Computed values

Task: estimate the result of a mean-field microkinetic model on optB88-vdW//rev-vdW-DF2 (worse than guessing on published processes) for thermal ALD of NiAl on Al/Ni-terminated NiAl(110) from Ni(tmeda)Cl2, then Al(CH3CH(CH2)CH3)3 (doses: 10 Pa for 2 s then 100 Pa for 10 s, with 5 s purges, tmeda: tetramethylethylenediamine) (remark: this model missed its lab check; the model has no sink for the precursor's carbon, so any that stays limits growth; no growth of NiAl, with solid AlN favoured; that may be false, as this functional puts deposition too far uphill; the co-reactant alone keeps depositing its own metal; a gap in growth may be false, as a full layer can jam in the model).
Answer: net Al gain per ALD cycle at a substrate temperature of 400 °C 0.088 atoms/nm² and net Ni gain per ALD cycle at a substrate temperature of 400 °C 0.00 atoms/nm²